First-principles data

A (001)-oriented surface of Ti$_{6}$Sc$_{2}$Co$_{2}$Sr$_{15}$O$_{35}$ (P$\bar{1}$, #2) was studied in r²SCAN, where its E$_{ads}$ of intact CH$_{4}$ with the calculation's own functional equals -0.15 eV.